Computed values

Task: estimate the r²SCAN result for B_i migration in Ni2Si [Pnma, #62] (at the highest-energy saddle point for 3D diffusion, B coordinated by 5 Ni and 2 Si).
Answer: vibrational quantum of B for the lower of two modes orthogonal to the reaction coordinate (rigid host) 51 meV and energy ħω of the higher of the two B modes transverse to the diffusion path (frozen lattice) 115 meV